DFT results

| Formula | Space group | Theory | Bulk elastic modulus [GPa] |
|---|---|---|---|
| CoNiPt₂ | P1̄ | EAM (force field) | 222 |